r2SCAN+rVV10 predicts that orthorhombic Ba-Hg-Sn compound Ba2Hg5Sn3 (No. 72) has a mass per unit volume of 9.46 g/cm³, an energy above the convex hull of competing phases of 8 meV/atom, a cohesive energy of 2.33 eV per atom and an electronic density of states at the Fermi level N(EF) of 0.30 per eV per atom.
r2SCAN meta-GGA predicts that B2 OsTi (100) (No. 221) has a vacuum work function of 3.24 eV.
r2SCAN+rVV10 predicts that YSeF (P21/m) has a shear modulus of 30 GPa and an E-modulus of 80 GPa.
r2SCAN meta-GGA gives monoclinic Pd-Pt-In compound Pd5Pt5In2 (31-3) (No. 12) a surface formation energy of 1.41 J m⁻².
HSE06 hybrid DFT gives trigonal AgScSe2 (silver scandium selenide) (No. 164) a calculated direct band gap of 2.21 eV and a calculated band gap with SOC of 1.39 eV.
r2SCAN+rVV10 predicts that orthorhombic CsBaI3 (cesium barium iodide) (No. 62) has a magnetic moment per atom of 0.00 μB per atom.
r2SCAN meta-GGA predicts that trigonal Ni25Si9 (nickel silicide) (No. 143) (ISPIN = 1) has a mass per unit volume of 7.90 g/cm³, a cohesive energy of 5.10 eV per atom and an electronic density of states at the Fermi level N(EF) of 0.524 per eV per atom.
r2SCAN meta-GGA predicts that Zn5Se4S (I-4) has an ionisation energy of a hydrogen-like donor of 23.2 meV, an effective donor Bohr radius aD of 33.4 Å and a static permittivity εs in the screened Coulomb potential of a point charge of 9.3.
r2SCAN meta-GGA predicts that Na3Au2Sn (Fmm2) has an average volume per atom of 23.3 Å³ per atom.
r2SCAN meta-GGA gives 211 MAX phase AlNb2C (0001) (slab: large) a DFT-r2SCAN adsorption energy of atomic fluorine of -2.22 eV.
r2SCAN meta-GGA predicts that C15 LuFe2 (Fd-3m) has a shear modulus of 26 GPa and an E-modulus of 71 GPa.
r2SCAN+rVV10 predicts that orthorhombic AgCd2InS4 (silver cadmium indium sulfide) (No. 31) has a magnetic moment per atom of 0.00 μB per atom.